DFT results

Zr2Sr2P3Cl3 (Amm2, no. 38), at 2 gigapascals by PBE → calculated band gap 0.00 eV
In2Ca2O5 (Pmm2, no. 25) by HSE06 → calculated band gap 2.69 eV
MgLiRbF4 (P4/mmm, no. 123) by HSE06@PBE → calculated band gap 7.77 eV
TiWS2Se2 (P3m1, no. 156), at 3 gigapascals by rev-vdW-DF2 → calculated band gap 0.00 eV
CdHgZnS3 (Imm2), +4.5% shear strain between [001] and [100] by GLLB-SC → calculated band gap 1.72 eV
Mg3Sb2 (P-3m1), +1% biaxial strain in the (11-20) plane by LDA (remark: doubtful: the gap is so narrow that the bands may be crossed or inverted) → calculated band gap 0.08 eV; vs lab value: unstrained Mg3Sb2 (α, P-3m1): band gap = 0.82 eV (298 K)
TiPbBr6, 2D slab by HSE06 → calculated band gap 2.37 eV
ordered In0.25Ga0.25Al0.5As0.25Sb0.75 (Pm, no. 6), -1% [010] uniaxial strain by r2SCAN → calculated band gap 0.40 eV
SnSi11 (Pmm2, no. 25) by GW (G₀W₀@PBEsol) (remark: doubtful: the step to a band edge, which was taken from another method's bands, may not hold here) → calculated band gap 0.63 eV
AlB2Sb3 (P-3m1, no. 164) by LDA → calculated band gap 0.00 eV
CdY2Se4 (Fd-3m, no. 227), at 1.5 gigapascals by HSE06@PBE → calculated band gap 1.41 eV
Al2SeS (P3m1), -0.8% biaxial strain in the (0001) plane by LDA → calculated band gap 1.21 eV